DFT results

According to DFT (LDA), ScInSe3 (P21/m, No. 11) has a volume of 24 Å^3/atom.
At the DFT-PBEsol level, YOs2GeP (I4mm, No. 107) shows a volume of 16 Å^3/atom.
At the MACE-MPA-0 (machine-learned potential) level, CoNiAu2Sn8 (Fmmm) shows a volume of 23 Å^3/atom.
At the DFT-r2SCAN level, Sr2ZrPd3Sb4 (P-4m2, No. 115) shows a volume of 25 Å^3/atom.
At the DFT-r2SCAN level, Sc2TiInO6 (R3, No. 146) (pressurized to 4 GPa) shows a volume of 12 Å^3/atom.
According to DFT-r2SCAN, Hf4ZnGaN2 (P-6m2, No. 187) (ε_[11-20] = +3%, uniaxial) has a volume of 16 Å^3/atom.
At the DFT-HSE06 level, W2VCo2Si4 (P3m1, No. 156) shows a volume of 14 Å^3/atom.
At the MACE-MPA-0 (machine-learned potential) level, MgTaRuIr (F-43m) shows a volume of 15 Å^3/atom.